{"formula": "Sr2Au4ZnSn3", "sg": "P-4m2", "xc": "r2SCAN", "⟨q_Bader⟩(Sr) [e]": 1.45, "⟨q_Bader⟩(Au) [e]": -1.03, "⟨q_Bader⟩(Zn) [e]": 0.31, "⟨q_Bader⟩(Sn) [e]": 0.31}
{"formula": "monoclinic Ag2 Ir1 O4", "sg": "C2/m", "xc": "r2SCAN", "⟨q_Bader⟩(Ag) [e]": 0.75, "⟨q_Bader⟩(Ir) [e]": 2.13, "⟨q_Bader⟩(O) [e]": -0.90}
{"formula": "orthorhombic Ba1 Cu1 Ge3 Sr1", "sg": "Fmmm", "xc": "r2SCAN", "⟨q_Bader⟩(Ba) [e]": 1.23, "⟨q_Bader⟩(Sr) [e]": 1.41, "⟨q_Bader⟩(Cu) [e]": -0.34, "⟨q_Bader⟩(Ge) [e]": -0.76}
{"formula": "orthorhombic Au1 Ge1 La4 N1", "sg": "Cmcm", "xc": "r2SCAN", "⟨q_Bader⟩(La) [e]": 1.45, "⟨q_Bader⟩(Au) [e]": -2.02, "⟨q_Bader⟩(Ge) [e]": -1.96, "⟨q_Bader⟩(N) [e]": -1.82}